Computed values

With PBEsol, we obtain for the band of the O-H stretch of OH bonded to three Zn (one mode per cell) at the reacting site after the step O-H* + SiMe3(NMe2) → O-SiMe3* + HNMe2 on hydroxylated (0001) surface of wurtzite ZnO with 5.6 bridging OH groups per nm² (1.1 nm² cell) (remark: not checked against measurements; the slab has an unscreened polarization field; the product may have lower forms; rough, from few k-points) an infrared band strength per cell, summed over the two in-plane axes of 41 km/mol.
Calculations on the band of the wag of SiH2 bonded to C and Si (mixed with the rock of CH3 bonded to Si; one mode per cell) at the reacting site after the step SiH3CH3(g) → SiH2CH3* + H* (at the two atoms of one dimer (bare Si and bare Si)) on clean Si(001)-(2×1) surface (2.4 nm² cell) with PBEsol (remark: not checked against measurements; the product may have lower forms; rough, from few k-points) yield an infrared band strength per cell, summed over the two in-plane axes of 18 km/mol.
With rev-vdW-DF2, we obtain for the band of the bend of CH bonded to two C and Hf (the highest in wavenumber of 5 such; 2 modes per cell) at the reacting site after the step O-H* + Hf(MeCp)2Me(OMe) → O-Hf(MeCp)2(OMe)* + CH4 on (101)-oriented alpha-cristobalite SiO2 with 4.9 Q3 Si-OH surface sites per nm² (1.6 nm² cell) (remark: not checked against measurements; the product may have lower forms) an out-of-plane IR intensity per cell of 2.2 km/mol.
With r2SCAN+rVV10, we obtain for the band of the antisymmetric Mo-F stretch of F bonded to Mo (mixed with the motion of the slab's own bonds; wag of NH2 bonded to Si; one mode per cell) at the reacting site after the step N-H* + MoF6 → N-MoF5* + HF on β-Si3N4(0001) with surface densities of 6.0 nm⁻² for NH2 and 6.0 nm⁻² for NH (1.5 nm² cell) (remark: not checked against measurements; the product may have lower forms; less sure, as it couples to atoms that were held) an out-of-plane IR intensity per cell of 6.1 km/mol.